Calculated properties

## Ta<sub>5</sub>Cu(110) slab (C2/m), 6.4 Å slab
r2SCAN meta-GGA results
surface formation energy: 2.81 J/m²

## ordered Cd<sub>0.8</sub>Hg<sub>0.2</sub>Se<sub>0.2</sub>Te<sub>0.8</sub>(010) slab (Cm), 4.5 Å slab
DFT (PBEsol) results
surface formation energy: 0.22 J/m²

## anatase HfO<sub>2</sub>(110) slab, 7.0 Å slab
PET-MAD-S 1.6 (machine-learned potential) results
surface formation energy: 2.01 J/m²

## LiCu<sub>2</sub>Si(110) slab (Fm-3m), 4.0 Å slab
MACE-MPA-0 (machine-learned potential) results
surface formation energy: 0.90 J/m²

## Hf<sub>2</sub>ZrNi(110) slab (P4/mmm), 6.7 Å slab
r2SCAN meta-GGA results
surface formation energy: 1.78 J/m²

## TaRh(001) slab (Pmma), 4.8 Å slab
MACE-MPA-0 (machine-learned potential) results
surface formation energy: 1.90 J/m²

## ordered CdS<sub>0.75</sub>Se<sub>0.25</sub>(110) slab (Pmn2<sub>1</sub>), 10.9 Å slab
HSE06 hybrid DFT results
surface formation energy: 0.35 J/m²

## YRhAu<sub>2</sub>(100) slab (I-4m2), 10.4 Å slab
PET-MAD-S 1.6 (machine-learned potential) results
surface formation energy: 1.37 J/m²